Calculated properties

With r²SCAN+rVV10, we obtain for monoclinic TlNbO2F2 (Cm, #8) a density of 6.41 g/cm³ and a cohesive energy of 5.50 eV/atom. With r2SCAN meta-GGA, we obtain for trigonal Pd3Au2Cd (P-3m1, #164) a density of 13.90 g/cm³, an energy above competing phases of 5 meV/atom, a cohesive energy of 3.64 eV/atom and a states at Fermi level of 0.20 per eV per atom. With r2SCAN meta-GGA, we obtain for rhombohedral ZnGaPS (R3m, #160) a density of 4.12 g/cm³, an energy above competing phases of 25 meV/atom and a cohesive energy of 3.39 eV/atom. With r2SCAN meta-GGA, we obtain for orthorhombic IrSbS3 (Pnma, #62) a density of 6.76 g/cm³, an energy above competing phases of 29 meV/atom and a cohesive energy of 4.14 eV/atom. With r2SCAN meta-GGA, we obtain for hexagonal Pd3Cu3Sn2 (P-6m2, #187) a density of 10.23 g/cm³, an energy above competing phases of 81 meV/atom, a cohesive energy of 4.06 eV/atom and a states at Fermi level of 0.35 per eV per atom. Calculations on GeSO4 (Pnma) with r²SCAN+rVV10 yield a density of 3.56 g/cm³, an energy above competing phases of 127 meV/atom and a cohesive energy of 4.48 eV/atom. Calculations on Ba4O3 (R-3m) with r²SCAN+rVV10 yield a density of 5.50 g/cm³, an energy above competing phases of 44 meV/atom, a cohesive energy of 4.88 eV/atom and a states at Fermi level of 0.40 per eV per atom. With r²SCAN+rVV10, we obtain for Ag2HgSiTeS3 (Cm) a density of 5.84 g/cm³, an energy above competing phases of 68 meV/atom and a cohesive energy of 3.27 eV/atom. Calculations on B2 TaMo with r2SCAN meta-GGA yield a density of 13.83 g/cm³, an energy above competing phases of -8 meV/atom, a cohesive energy of 6.99 eV/atom and a states at Fermi level of 0.57 per eV per atom. With r2SCAN meta-GGA, we obtain for cubic Os2HfSi (Fm-3m, #225) a density of 16.43 g/cm³, an energy above competing phases of 161 meV/atom and a cohesive energy of 7.34 eV/atom. Calculations on orthorhombic InSb3O6 (Pbca, #61) with r²SCAN+rVV10 yield a density of 6.00 g/cm³, an energy above competing phases of 39 meV/atom and a cohesive energy of 4.34 eV/atom. Calculations on monoclinic HgBe3F6 (Cm, #8) with r²SCAN+rVV10 yield a density of 3.79 g/cm³ and a cohesive energy of 4.87 eV/atom. With r2SCAN meta-GGA, we obtain for orthorhombic BaLu2S4 (Pnma, #62) a density of 5.93 g/cm³, an energy above competing phases of -76 meV/atom and a cohesive energy of 5.65 eV/atom. Experiment gives it a density of 5.99 g/cm³ (CaFe2O4 type, X-ray density). With r²SCAN+U, we obtain for Cu3Co2AlO6 (P-3m1) a density of 6.05 g/cm³ and an energy above competing phases of 0 meV/atom. Calculations on Li5Al4 (P-3m1) with r2SCAN meta-GGA yield a density of 1.64 g/cm³, an energy above competing phases of -4 meV/atom, a cohesive energy of 2.67 eV/atom and a states at Fermi level of 0.14 per eV per atom. With r2SCAN meta-GGA, we obtain for monoclinic Pd3SnO8 (Pm, #6) a density of 6.99 g/cm³, an energy above competing phases of 18 meV/atom and a cohesive energy of 3.98 eV/atom. With r2SCAN meta-GGA, we obtain for Zr2PdPtSn2 (P-4m2) a density of 9.27 g/cm³, an energy above competing phases of 1 meV/atom and a cohesive energy of 5.60 eV/atom. With r2SCAN meta-GGA, we obtain for trigonal Sc4TiTaMo4C10 (P-3m1, #164) a density of 6.89 g/cm³, an energy above competing phases of 16 meV/atom, a cohesive energy of 6.92 eV/atom and a states at Fermi level of 0.48 per eV per atom. Calculations on tetragonal Ac4SbS3 (I4/mmm, #139) with r2SCAN meta-GGA yield a density of 7.46 g/cm³, an energy above competing phases of 61 meV/atom, a cohesive energy of 5.23 eV/atom and a states at Fermi level of 0.46 per eV per atom. Calculations on rhombohedral Cu3Co3S8 (R-3m, #166) with r2SCAN meta-GGA yield a density of 4.82 g/cm³, an energy above competing phases of 35 meV/atom, a cohesive energy of 3.95 eV/atom and a states at Fermi level of 0.51 per eV per atom. Calculations on hexagonal InAlS3 (P6_1, #169) with r2SCAN meta-GGA yield a density of 3.32 g/cm³, an energy above competing phases of -11 meV/atom and a cohesive energy of 3.99 eV/atom. Calculations on tetragonal Ta5CuGe2 (I4/mcm, #140) with r2SCAN meta-GGA yield a density of 14.15 g/cm³, an energy above competing phases of 80 meV/atom, a cohesive energy of 6.67 eV/atom and a states at Fermi level of 0.57 per eV per atom. Calculations on AlB2-type USi2 with r2SCAN meta-GGA yield a density of 8.83 g/cm³, an energy above competing phases of 6 meV/atom, a cohesive energy of 5.35 eV/atom and a states at Fermi level of 0.68 per eV per atom. In experiments on it, the density is 9.25 g/cm³ (β, hexagonal, X-ray density). Calculations on rhombohedral SbAs2Se2 (R-3m, #166) with vdW-DF-cx yield a density of 6.07 g/cm³, an energy above competing phases of 52 meV/atom and a states at Fermi level of 0.49 per eV per atom.